Computed values

Mg2Pt2Sn in Immm
functional: r2SCAN
average net Bader charge per Mg atom: 1.62 e
average net Bader charge per Pt atom: -1.76 e
average net Bader charge per Sn atom: 0.28 e

La2Rh3 in Fdd2, orthorhombic
functional: r2SCAN
wavelength of the reflectance dip: 400 nm
reflectance at the dip: 53 %